First-principles data

crystal  case  theory  remark  result
parallel-stacked bilayer H-MoTe2 (AbA BcB)  strain: +4% biaxial, stacking order: bottom → top, anions: uppercase  rev-vdW-DF2 with spin-orbit coupling  not checked against measurements  valence band maximum relative to the vacuum above (at Γ) -4.812 eV; share of the valence band maximum on layer 1 from the bottom 46 %; share of the valence band maximum on layer 2 from the bottom 54 %; conduction band minimum relative to the vacuum above (at K) -4.491 eV; share of the conduction band minimum on layer 1 from the bottom 100 %; share of the conduction band minimum on layer 2 from the bottom 0.00 %
a stack of α-In2Se3-type Ga2Se3 (fourfold side up), α-In2Se3-type Ga2Se3 (fourfold side down) and α-In2Se3-type Ga2Se3 (fourfold side down) (bottom to top) in AcBbA BaAcB AbBcA stacking  sites lettered from the bottom, anions in capitals  HSE06 on r²SCAN+rVV10 geometries  not checked against measurements  valence band maximum relative to the vacuum above (at 0.32 of the way from Γ to M) -6.624 eV; share of the valence band maximum on layer 1 from the bottom 0.00 %; share of the valence band maximum on layer 2 from the bottom 0.00 %; share of the valence band maximum on layer 3 from the bottom 100 %; conduction band minimum relative to the vacuum above (at Γ) -6.206 eV; share of the conduction band minimum on layer 1 from the bottom 50 %
bilayer HfS2 stacked AbC AcB with one layer rotated in plane by 180°  compressed along the stacking direction at 1 GPa, stacking written bottom first, anions in caps  r²SCAN+rVV10  not checked against measurements  valence band maximum relative to the vacuum above (at Γ) -6.676 eV; share of the valence band maximum on layer 1 from the bottom 65 %; share of the valence band maximum on layer 2 from the bottom 35 %; conduction band minimum relative to the vacuum above (at M) -5.115 eV; share of the conduction band minimum on layer 1 from the bottom 24 %; share of the conduction band minimum on layer 2 from the bottom 76 %
an antiparallel bilayer of GaS in AbbA BaaB stacking  sites lettered from the bottom, anions in capitals  rev-vdW-DF2 with spin-orbit coupling  not checked against measurements  valence band maximum relative to the vacuum above (at 0.17 of the way from Γ to K) -6.153 eV; share of the valence band maximum on layer 1 from the bottom 50 %; share of the valence band maximum on layer 2 from the bottom 50 %; conduction band minimum relative to the vacuum above (at Γ) -4.094 eV; share of the conduction band minimum on layer 1 from the bottom 50 %; share of the conduction band minimum on layer 2 from the bottom 50 %
4-layer stack of BN in Ab Ca Ab Bc stacking  stacking listed bottom to top, anions in uppercase  HSE06 on r²SCAN+rVV10 geometries  not checked against measurements  valence band maximum relative to the vacuum above (at 0.95 of the way from Γ to K) -6.438 eV; share of the valence band maximum on layer 1 from the bottom 16 %; share of the valence band maximum on layer 2 from the bottom 76 %; share of the valence band maximum on layer 3 from the bottom 8 %; share of the valence band maximum on layer 4 from the bottom 0.00 %; conduction band minimum relative to the vacuum above (at M) -0.835 eV
vdW bilayer with a WSe2 lower layer and a MoSSe upper layer (inner Se, central Mo, outer S) stacked AbA CaC  stacking listed bottom to top, anions in uppercase, layers strained to a common in-plane lattice constant  rev-vdW-DF2  not checked against measurements  valence band maximum relative to the vacuum above -6.008 eV; conduction band minimum relative to the vacuum above -4.753 eV
4-layer WSe2 system with the bottom-to-top layer order AbA, CaC, AbA, BcB  stacking listed bottom to top, anions in uppercase  optB86b-vdW  not checked against measurements  valence band maximum relative to the vacuum above -5.128 eV; conduction band minimum relative to the vacuum above -4.006 eV
stack of MoSe2, WSe2 and WSe2 (bottom to top) in AbA CaC BcB stacking  stacking listed bottom to top, anions in uppercase, layers strained to a common in-plane lattice constant  HSE06 on r²SCAN+rVV10 geometries  not checked against measurements  valence band maximum relative to the vacuum above (at Γ) -5.278 eV; share of the valence band maximum on layer 1 from the bottom 17 %; share of the valence band maximum on layer 2 from the bottom 62 %; share of the valence band maximum on layer 3 from the bottom 21 %; conduction band minimum relative to the vacuum above (at K) -3.695 eV; share of the conduction band minimum on layer 1 from the bottom 100 %
monolayer PtS2 supported by a polar CuInP2S6 monolayer  √3×√3-on-1×1 heterostructure, rotation angle θ = 30°, misfit strain in the polar layer, which is polarized away from the PtS2 on its Cu-free side  r²SCAN+rVV10  not checked against measurements  valence band maximum relative to the vacuum above (at 0.53 of the way from Γ to M in the supercell's folded zone) -6.562 eV; share of the valence band maximum on layer 1 from the bottom 12 %; share of the valence band maximum on layer 2 from the bottom 88 %; conduction band minimum relative to the vacuum above (at Γ in the supercell's folded zone) -4.628 eV; share of the conduction band minimum on layer 1 from the bottom 99 %; share of the conduction band minimum on layer 2 from the bottom 1 %
bilayer PtSe2 stacked AbC AcB with one layer rotated in plane by 180°  strain: +2% biaxial, stacking order: bottom → top, anions: uppercase  rev-vdW-DF2 with spin-orbit coupling  not checked against measurements  valence band maximum relative to the vacuum above (at 0.21 of the way from Γ to K) -5.160 eV; share of the valence band maximum on layer 1 from the bottom 53 %; share of the valence band maximum on layer 2 from the bottom 47 %; conduction band minimum relative to the vacuum above (at 0.50 of the way from Γ to M) -4.809 eV; share of the conduction band minimum on layer 1 from the bottom 44 %; share of the conduction band minimum on layer 2 from the bottom 56 %
a 4-layer stack of InSe in AbbA BccB CbbC BaaB stacking  sites lettered from the bottom, anions in capitals  r²SCAN+rVV10  not checked against measurements  valence band maximum relative to the vacuum above (at 0.11 of the way from Γ to K) -5.732 eV; share of the valence band maximum on layer 1 from the bottom 16 %; share of the valence band maximum on layer 2 from the bottom 34 %; share of the valence band maximum on layer 3 from the bottom 35 %; share of the valence band maximum on layer 4 from the bottom 15 %; conduction band minimum relative to the vacuum above (at Γ) -4.547 eV
an NbOI2-type monolayer of NbOBr2  at -2% strain along the halogen-bridged axis with the other axis held, relaxed from a polar start  DFT (LDA)  not checked against measurements; it has no polar well  valence band maximum relative to the vacuum above -5.832 eV; conduction band minimum relative to the vacuum above -5.150 eV
monolayer HfS2 supported by a polar CuInP2S6 monolayer  commensurate √3×√3/1×1 stack, 30° relative rotation, matching strain applied to the polar layer, its dipole moment directed towards HfS2, which faces its copper side  optB86b-vdW  not checked against measurements  valence band maximum relative to the vacuum above -6.117 eV; conduction band minimum relative to the vacuum above -5.312 eV
3-layer stack of α-In2Se3 (fourfold side down) in AbBcA BaAcB AbBcA stacking  stacking listed bottom to top, anions in uppercase  optB86b-vdW  not checked against measurements; rough, as the gap is nearly or fully closed  valence band maximum relative to the vacuum above -6.444 eV; conduction band minimum relative to the vacuum above -6.521 eV
monolayer AlS in the GaSe structure on polar monolayer α-In2Se3  2×2 on √3×√3 cells, rotated by 30°, the polar layer strained to fit, the polar layer's dipole towards GaSe-type AlS, which lies on its fourfold side  HSE06 on r²SCAN+rVV10 geometries  not checked against measurements  valence band maximum relative to the vacuum above (at 0.53 of the way from Γ to K in the supercell's folded zone) -5.653 eV; share of the valence band maximum on layer 1 from the bottom 100 %; share of the valence band maximum on layer 2 from the bottom 0.00 %; conduction band minimum relative to the vacuum above (at Γ in the supercell's folded zone) -4.136 eV; share of the conduction band minimum on layer 1 from the bottom 97 %; share of the conduction band minimum on layer 2 from the bottom 3 %
a stack of α-In2Se3-type In2S3 (fourfold side down), α-In2Se3-type In2S3 (fourfold side up) and α-In2Se3-type In2S3 (fourfold side down) (bottom to top) in AbBcA BcAaB AbBcA stacking  sites lettered from the bottom, anions in capitals  rev-vdW-DF2 with spin-orbit coupling  not checked against measurements  valence band maximum relative to the vacuum above (at 0.41 of the way from Γ to K) -7.042 eV; share of the valence band maximum on layer 1 from the bottom 50 %; share of the valence band maximum on layer 2 from the bottom 50 %; share of the valence band maximum on layer 3 from the bottom 0.00 %; conduction band minimum relative to the vacuum above (at Γ) -6.311 eV; share of the conduction band minimum on layer 1 from the bottom 17 %